Calculated properties

TiN (100), bare, reaction Mo(CO)6 → Mo(CO)5* + CO* at a full inhibitor layer of butanoic acid (bound by nPrCOOH → C4H7O2* + ½ H2; 5.6 per nm²), in-plane cell area 1.78 nm² by r2SCAN+rVV10 (remark: not checked against measurements; from a constrained structure, not a true saddle; its electronic state is in doubt) -> transition-state energy (relative to the separated reactants) 4.12 eV, activation barrier (from the adsorbed state) 4.60 eV, shift of the transition-state energy by the inhibitor (inhibited less uninhibited surface, each at its best site) 5.21 eV
amorphous HfO2 with 6.7×10¹⁴ OH/cm², (cyclopentadienyl)indium adsorbed, in-plane cell area 1.19 nm² by transition-state theory on r2SCAN+rVV10 (remark: not checked against measurements; one patch of a glass that a learned potential made) -> Arrhenius activation energy of molecular desorption (250 °C) 0.75 eV, log10 of the prefactor of molecular desorption in s⁻¹ (250 °C) 15.9, log10 of the rate constant of molecular desorption in s⁻¹ (150 °C) 6.9, log10 of the rate constant of molecular desorption in s⁻¹ (250 °C) 8.7, log10 of the rate constant of molecular desorption in s⁻¹ (350 °C) 9.8, log10 of the rate constant of molecular desorption in s⁻¹ (450 °C) 10.6
clean (0001) surface of ruthenium, reaction [C4H6O2]H* + RuO4 → [C4H6O2]ORuO2(OH)* at a full inhibitor layer of butanoic acid (bound by nPrCOOH → C4H7O2* + ½ H2; 6.3 per nm²), in-plane cell area 1.57 nm² by r2SCAN+rVV10 (remark: not checked against measurements) -> reaction energy (from the separated reactants to the adsorbed products) -1.62 eV
amorphous SiO2 with a methylated surface, used as a model of SiOCH, having 2.8 Si-CH3 and 1.4 OH per square nanometer, tricarbonyl(trimethylenemethane)ruthenium adsorbed on a full inhibitor layer of (3-aminopropyl)triethoxysilane (bound by APTES + H* → SiC7H18NO2* + C2H6O; 0.7 per nm²), in-plane cell area 1.45 nm² by r2SCAN+rVV10 (remark: one patch of a glass that a learned potential made; the slab may have a lower form) -> shortest distance from the molecule's O to an inhibitor's H 2.41 Å, height of the precursor's Ru above the undisturbed layer's top heavy atom -0.6 Å, net Bader charge of the adsorbed molecule -0.01 e
bare W(110), reaction Zr(NMe2)4 → Zr(NMe2)3* + NMe2* (Zr(NMe2)4 = tetrakis(dimethylamido)zirconium) at a full inhibitor layer of butanethiol (bound by BuSH → C4H9S* + ½ H2; 6.1 per nm²), 1.48 nm² cell by rev-vdW-DF2//r2SCAN+rVV10 (remark: not checked against measurements; a surface atom is drawn up, over an unknown barrier; from a constrained structure, not a true saddle) -> transition-state energy (relative to the separated reactants) 8.30 eV, activation barrier (from the adsorbed state) 8.73 eV, shift of the transition-state energy by the inhibitor (inhibited less uninhibited surface, each at its best site) 11.46 eV